Computed values

compound  case  functional  remark  result
SiGe (space group F-43m) doped with Zn to 1.5×10²¹ cm⁻³ (6.25% substitution of Ge)  ordered alloy, periodic array of neutral dopants, at the undoped r2SCAN lattice, no spin-orbit coupling  DFT-r2SCAN  not checked against measurements  Ec(L) − E_CBM in the undoped host 0.421 eV; doping-induced shift of the L valley relative to the conduction band edge 0.039 eV
heavily doped GaP (F-43m) with 3.12% substitution of P by Si ([Si] = 7.7×10²⁰ cm⁻³)  periodic array of neutral dopants, at the undoped r2SCAN lattice, no spin-orbit coupling  HSE06 on r2SCAN geometries  not checked against measurements  Ec(L) − E_CBM in the undoped host 0.240 eV; doping-induced shift of the L valley relative to the conduction band edge 0.006 eV; conduction band energy at the Γ point with respect to the CBM in the pristine host 0.508 eV; change with doping in the energy of the zone-centre valley relative to the conduction band edge 0.113 eV
heavily doped GaSb (F-43m) with 3.12% substitution of Ga by C ([C] = 5.5×10²⁰ cm⁻³)  periodic array of neutral dopants, at the undoped r2SCAN+rVV10 lattice, no spin-orbit coupling  DFT-r2SCAN  not checked against measurements; its carriers are neither clearly free nor bound  Ec(L) − E_CBM in the undoped host 0.194 eV; undoped-host conduction valley offset from the CBM at 0.81 along Γ→X 0.557 eV
SiGe (space group F-43m) doped with S to 1.5×10²¹ cm⁻³ (6.25% substitution of Si)  ordered alloy, periodic array of neutral dopants, at the undoped r2SCAN lattice, site symmetry -43m, no spin-orbit coupling  LAK on r2SCAN geometries  not checked against measurements; another form is close in energy, and other methods may prefer it; its carriers are neither clearly free nor bound  Ec(L) − E_CBM in the undoped host 0.450 eV
SiGe (F-43m) with Pb on 1.56% of the Ge sites (3.7×10²⁰ cm⁻³)  ordered alloy, periodic array of neutral dopants, at the undoped r2SCAN lattice, no spin-orbit coupling  TASK on r2SCAN geometries  not checked against measurements  Ec(L) − E_CBM in the undoped host 0.541 eV; doping-induced shift of the L valley relative to the conduction band edge 0.001 eV
GaAs (F-43m) with Pb on 1.56% of the Ga sites (3.4×10²⁰ cm⁻³)  periodic array of neutral dopants, at the undoped r2SCAN lattice, no spin-orbit coupling  DFT-r2SCAN  not checked against measurements; its carriers are neither clearly free nor bound  Ec(L) − E_CBM in the undoped host 0.410 eV
ZnTe (space group F-43m) doped with Cl to 1.1×10²¹ cm⁻³ (6.25% substitution of Te)  periodic array of neutral dopants, at the undoped r2SCAN+rVV10 lattice, no spin-orbit coupling  HSE06 on r2SCAN geometries  not checked against measurements  Ec(L) − E_CBM in the undoped host 0.398 eV; doping-induced shift of the L valley relative to the conduction band edge 0.329 eV
SiGe (F-43m) with Be on 3.12% of the Si sites (7.3×10²⁰ cm⁻³)  ordered alloy, periodic array of neutral dopants, at the undoped r2SCAN lattice, no spin-orbit coupling  HSE06 on r2SCAN geometries  not checked against measurements  Ec(L) − E_CBM in the undoped host 0.427 eV; doping-induced shift of the L valley relative to the conduction band edge 0.013 eV